DFT results

DFT (LDA) predicts that Mg2NbO3 in P-3m1 (remark: doubtful: it includes the strain energy of another functional's geometry) has a formation energy from the elements of -2.71 eV atom⁻¹.
BEEF-vdW gives HgSc2Zr in P4/mmm a formation energy from the elements of -0.16 eV atom⁻¹.
DFT (r2SCAN) predicts that monoclinic Ca₃MoO₆ in C2/m has a formation energy from the elements of -2.93 eV atom⁻¹.
HSE06+D3(BJ) predicts that trigonal WMo₂NbSe₈ in P3m1 has a formation energy from the elements of -0.77 eV atom⁻¹.
r2SCAN+rVV10 gives monoclinic C₆H₁₈Cl₂N₂Pd in C2/m a formation energy from the elements of -0.33 eV atom⁻¹.
DFT-PBEsol predicts that orthorhombic In₅N₂As₃ in Imm2 has a formation energy from the elements of 0.01 eV atom⁻¹.
DFT (LDA) predicts that cubic V₃InN in Pm-3m (remark: doubtful: it includes the strain energy of another functional's geometry) has a formation energy from the elements of -0.64 eV atom⁻¹.
MACE-MPA-0 (machine-learned potential) gives UPt4Sn in F-43m a formation energy from the elements of -0.54 eV atom⁻¹.
PET-OMat-S (machine-learned potential) predicts that monoclinic Cr₃Te₂Se₂ in C2/m has a formation energy from the elements of -0.28 eV atom⁻¹.
DFT (r2SCAN) predicts that orthorhombic Al₆AsSb₅ in Pmm2 has a formation energy from the elements of -0.30 eV atom⁻¹.
DFT (r2SCAN) gives tetragonal ordered MnCo₂Si₀.₅Ge₀.₅ in P4/mmm a formation energy from the elements of -0.42 eV atom⁻¹.
PET-OMat-S (machine-learned potential) predicts that monoclinic Li₂HgSiS₃Se in Cm (Cm site ordering, fraction of unlike pairs = 50%) has a formation energy from the elements of -0.81 eV atom⁻¹.
optB88-vdW predicts that trigonal Ta₂TiSi₃C₆ in P3m1 (remark: doubtful: it includes the strain energy of another functional's geometry) has a formation energy from the elements of -0.13 eV atom⁻¹.
DFT-PBEsol gives tetragonal MgCuSTe in P4/mmm a formation energy from the elements of -0.53 eV atom⁻¹.
DFT (LDA) gives trigonal Ga₃Al₅N₇As in P3m1 (remark: doubtful: it includes the strain energy of another functional's geometry) a formation energy from the elements of -1.04 eV atom⁻¹.
DFT (r2SCAN) gives orthorhombic Ti₄RhCu in Cmmm a formation energy from the elements of -0.39 eV atom⁻¹.